First-principles data

## C on Ga's site with added H near the interface of Al2O3 on GaN(0001), 3.3 Å into the GaN from interface 1, the Ga face, (0001), of GaN against Al2O3
TASK results
remark: one site in one model; a metastable level in HSE06; the passivant doesn't stay bonded at the defect; includes a wider rearrangement of the stack; involves a charge at which the stack's own anions bond to each other; the same calculation in HSE06 missed its lab check
thermodynamic charge transition level ε(+4/+3) referenced to the GaN valence band maximum: 1.25 eV

## bare CoSi2(111), ending in a Si-Co-Si trilayer, Si atom (bonded to 4 I, and to Si of the surface) of intact adsorbed SiI4, coverage 0.91 per nm²
r²SCAN ΔSCF on r²SCAN+rVV10 geometries results
remark: not checked against measurements; at best metastable, as a reacted form is lower
Si 2p3/2 BE shift from Si with 4 bonded I neighbors in SiI4 vapor (WF of the adsorbate-free surface added): -2.63 eV
initial-state Si 2p3/2 binding energy shift (vs. Si bound to 4 I in gaseous SiI4, work function of the adsorbate-free surface added): -0.13 eV
final-state (FS) term of the Si 2p3/2 CLS (ref. Si bound to 4 I in SiI4 gas, adsorbate-free surface WF added): -2.50 eV

## aqueous [Ag(C3H4N2)2]⁺, linear, singlet, ligand bound by 2 ring N, protonated at ring N ×2; ligand, in any protonation state: pyrazole
B3LYP-D4/C-PCM with no outer waters results
maximum harmonic vibrational wavenumber: 3601 cm^-1

## Ag at the Σ9 (221)[1-10] symmetric tilt grain boundary in fcc Rh, one solute atom per 0.87 nm²
RPBE results
remark: only its sign in r2SCAN was checked against measurements
change in Griffith work of interfacial separation per solute atom (Rice-Wang, negative if embrittling), solute kept at the site where cleavage finds it: -0.65 eV

## β-phase PbF2(111), reaction Pb(CH3)2* → Pb vacancy + Pb(CH3)2(g) at a top Pb atom (originally bonded to 7 F), 1.35 nm² cell
RPBE//r²SCAN+rVV10 results
remark: not checked against measurements; may include a rearrangement of the surface; the vacancy's form may be peculiar to r2SCAN+rVV10
desorption energy of the volatile etch product: 1.41 eV

## wurtzite ZnO (P63mc), Na on Zn's site next to a vacancy of O, charge 0, spin 1/2, about Cs symmetry, nucleus: O with 4 Zn at 1.93 to 2.01 Å, 3.24 Å from the atom with the most spin, mean of 2 alike
HSE06 results
remark: this charge is never the stable one
local p-channel spin population (PAW-sphere projection): 0.022 electrons

## Co (No. 194), cleavage along a (0001) plane decorated with O interstitials, 4.78 O per nm² or 1 per 4 primitive cells of the plane, neutral cell, cut between atomic planes 1.98 Å apart
RPBE on rescaled PBEsol geometries results
remark: not checked against measurements
change in unrelaxed cleavage energy per O atom with respect to the pristine crystal: -2.41 eV
rigid-block cohesive strength estimated at the separation of maximum traction in PBEsol: 19.6 GPa
relative change in cohesive strength vs. the pure crystal (estimated at the separation where the PBEsol traction peaks): -32.3 %

## reaction Ru(chd)* → Ru* + chd* on Al/Ru-terminated RuAl(110), chd: 1,3-cyclohexadiene
optB88-vdW//rev-vdW-DF2 results
remark: this method puts whole depositions too far uphill
ΔE of reaction with adsorbates at infinite separation: 0.32 eV

## orthorhombic Sb2Se3 (Pnma), Be on Sb's site, on the 4c site with 6 Se neighbours at a mean 2.95 Å
HSE06 results
nearest-neighbour distance dNN of Be (neighbour: Se), charge +1: 2.20 angstrom
Δr(Be) from the lattice site, q = +1: 0.80 angstrom
nearest-neighbour distance dNN of Be (neighbour: Se), charge -1: 2.14 angstrom
Δr(Be) from the lattice site, q = -1: 1.19 angstrom

## (2×1) Si(100) with F on every dimer atom, one each, etch step (*Ge)2(*SiF)SiF + F(g) → Si-F-Si, with the radical bridging the two atoms whose bond has parted (F• breaking the Si-Si dimer bond; Ge in place of two of the site's Si neighbours), 1.18 nm² cell
rev-vdW-DF2//r²SCAN+rVV10 results
remark: not checked against measurements; its electronic state is in doubt
energy change from the separated reactants to the product: -3.95 eV

## bare (100) face of diamond, reconstructed 2×1 with symmetric dimers, surface C atom (bonded to H and 3 C; 0.1 Å above the adsorbate-free surface's top heavy atom) beside reacted AlMe2Cl (split into CH2AlCl (on C), CH3 (on C) and H (on C)), coverage 0.99 per nm²
r²SCAN ΔSCF on r²SCAN+rVV10 geometries results
remark: its lab check passed, but had no case like this; other products may be lower
C 1s binding energy (referenced to the vacuum level of the adsorbate-free surface, calibrated to one measured line): 290.44 eV
carbon 1s core-electron binding energy shift (ΔCEBE) from the same level in the substrate: -0.52 eV
C 1s initial-state shift vs. the substrate line: -0.67 eV
ΔBE_final(C 1s) vs. substrate peak: 0.15 eV

## slab model of the orthorhombic Pca21 HfO2 (010) surface (free-standing, 6 cation layers), polar axis c, 2×1 cell, bare, doped with 2 Y for Hf and 1 O vacancy per 53 Å² cell, dopants in the middle layers
r²SCAN on r²SCAN+rVV10 geometries results
remark: not checked against measurements; includes the doped film's leaving its phase; its sign can depend on which middle layer the dopants took
change with doping in E_vac(high) − E_vac(low), with high and low denoting the faces as ranked before doping: -0.38 eV